Computed values

zinc-blende ZnS(110) covered with one H2S per outermost Zn, of which one third are split into SH and H, reaction S-H* + AlMe3 → S-AlMe2* + CH4 (first ligand exchange), cell cross-section 1.22 nm² parallel to the surface / r2SCAN+rVV10 (remark: the reference surface relaxed to a lower form) / length of the newly formed Al-S bond in the product 2.36 Å